1. ferroelectric orthorhombic HfO2, substitutional S on the O site, substitutional site 4a, first coordination shell 3 × Hf and 1 × O, average site-to-neighbour distance 2.21 Å: r2SCAN meta-GGA sulfur Bader net charge at a total defect charge of +4 1.12 e, sulfur Bader net charge at a total defect charge of +2 -0.12 e, sulfur Bader net charge at a total defect charge of 0 -1.15 e